Calculated properties

| Crystal | Symmetry | Case | Method | Remark | Result |
|---|---|---|---|---|---|
| the reaction ZnI* → Zn* + I* on Mo(110) | - | - | harmonic transition-state theory on RPBE//rev-vdW-DF2 | a bond is so stretched that an adsorbate may be little more than its pieces | log10 of the forward rate constant in s⁻¹ at 200 °C 12.2; log10 of the forward rate constant in s⁻¹ at 300 °C 12.2; log10 of the forward rate constant in s⁻¹ at 400 °C 12.2 |
| gas-phase dissociative electron attachment e⁻ + Sb(SMe)3 → Sb(SMe)2⁻ + SMe | - | - | ωB97M-V//ωB97X-D3(BJ) | not checked against measurements | 0 K thermochemical threshold energy 0.61 eV |
| magnesia | Fm-3m | stretched along [100], otherwise unconstrained | r²SCAN | past the first instability in r2SCAN | strain energy at 10% tensile strain 52.1 meV per atom |
| transition state for the gas-phase ligand-exchange reaction MoO2Cl2 + BBr3 → MoO2BrCl + BBr2Cl | - | S = 0 pathway, step 2 of 2 | ωB97X-D3(BJ) | - | imaginary frequency magnitude 131 1/cm; Hirshfeld fragment charge (first reactant) 0.09 e |
| clean Co(0001) | - | ordered monolayer of the carboxylic acid C12H22O2 (R-COOH → RCOO* + ½ H2, R = undec-10-enyl), 4.76 molecules/nm², 1 per cell | rev-vdW-DF2 | this kind of calculation missed its lab check; such changes were mostly too negative | ΔWF upon coating -1.25 eV |
| GaAlSb2 | P-4m2 | interstitial Co, an ordered alloy | r2SCAN+rVV10 | - | net atomic charge of Co from Bader analysis, defect charge state +1 0.20 e; net atomic charge of Co from Bader analysis, defect charge state 0 -0.11 e |
| ZnS, layered hexagonal, buckling suppressed by constraint, Mg dopant on 16.7% of cation sites | - | stress-free, Zn40Mg8S48 SQS supercell, one configuration | LDA | not checked against measurements | a-axis length 3.961 angstrom; lattice constant c 5.532 angstrom |
| gaseous Bi(NH2)2 | - | name: diamidobismuth | binary-encounter-Bethe (BEB) theory on Hartree-Fock orbitals with an ωB97M-V threshold | this method missed its lab check | peak total electron-impact ionisation cross-section 10.0 Å² |
| amorphous In-Ga-Zn oxide (In:Ga:Zn = 3:2:1) | - | In atom (bonded to 6 O; 3.15 Å from the defect) at interstitial H (charge -1; as H on metal; nearest metals In at 1.8 Å, In at 1.9 Å, Zn at 3.0 Å, In at 3.2 Å and Ga at 3.2 Å) | LAK on r2SCAN geometries | such values missed their lab check, which had only other elements; a learned potential made the glass; usually not the lowest form at this charge; includes a lasting rearrangement of the glass | ¹¹⁵In quadrupolar coupling constant C_Q 145 MHz |
| CH3 on O/Ru(0001) at an O precoverage of 11.8 atoms/nm² | - | simulation cell of 1.02 nm² in the surface plane | rev-vdW-DF2 | - | minimum bond length from adsorbed-species carbon to surface ruthenium 2.15 angstrom; length of the C–H bond in the adsorbed state 1.10 angstrom |
| ditantalum carbide | P-3m1 | Li hopping between interstitial positions | r²SCAN | not checked against measurements | migration barrier within the (001) plane 2.55 eV; upper bound on the 3D migration barrier 3.48 eV; transition-state solution energy of Li, highest saddle, vs. elemental bulk Li 6.28 eV |
| aqueous-phase Si–Si bond scission by water (aided by NH3) in the SiH(OH)2-SiH3 cluster model of Si | - | associative attack at 1 molar etchant, with 3 more water molecules included explicitly | DLPNO-CCSD(T)/CBS//B3LYP-D4 plus ωB97M-V/SMD solvation | this method missed its lab check; the change with temperature is unreliable | common logarithm of the transition-state theory (TST) rate per bond per second in 1 molar etchant at 80 °C 2.3 |